Calculated properties

## wurtzite GaN [P63mc], Na on Ga's site, charge +1, spin 3/2, about C3v symmetry, nucleus: Ga with 4 N at 1.91 to 1.96 Å, 3.35 Å from the atom with the most spin, mean of 3 alike
HSE06 results
remark: the isotropic part lacks core polarization
⁶⁹Ga A-tensor eigenvalue of least magnitude: -12.5 MHz
gallium-69 hyperfine parameter along the principal axis of second-strongest coupling: -13.4 MHz
⁶⁹Ga principal hyperfine coupling constant (largest in magnitude): -13.7 MHz

## monoclinic gallium oxide, C interstitial defect, charge +3, spin 1/2, about Cs symmetry, nucleus: Ga with 6 O at 1.91 to 2.11 Å, 4.84 Å from the atom with the most spin, mean of 2 alike
HSE06 results
remark: this charge is never the stable one; the isotropic part lacks core polarization
⁶⁹Ga A-tensor eigenvalue of least magnitude: 14.9 MHz
gallium-69 hyperfine parameter along the principal axis of second-strongest coupling: 14.9 MHz
⁶⁹Ga principal hyperfine coupling constant (largest in magnitude): 17.1 MHz

## IGZO [P2/m], Li substituting for Zn, Ga and Zn ordered in rows, charge 0, spin 1/2, about C1 symmetry, nucleus: Ga with 4 O at 1.84 to 1.87 Å, 2.66 Å from the atom with the most spin
HSE06 results
remark: the isotropic part lacks core polarization
⁶⁹Ga A-tensor eigenvalue of least magnitude: -31.5 MHz
gallium-69 hyperfine parameter along the principal axis of second-strongest coupling: -31.9 MHz
⁶⁹Ga principal hyperfine coupling constant (largest in magnitude): -32.7 MHz

## zinc-blende GaAs [F-43m], O on As's site next to a vacancy of Ga, charge 0, spin 1, about Cs symmetry, nucleus: Ga with 4 As at 2.44 to 2.47 Å, 2.44 Å from the atom with the most spin, mean of 2 alike
HSE06 results
remark: the isotropic part lacks core polarization
⁶⁹Ga A-tensor eigenvalue of least magnitude: -19.8 MHz
gallium-69 hyperfine parameter along the principal axis of second-strongest coupling: -23.7 MHz
⁶⁹Ga principal hyperfine coupling constant (largest in magnitude): -25.1 MHz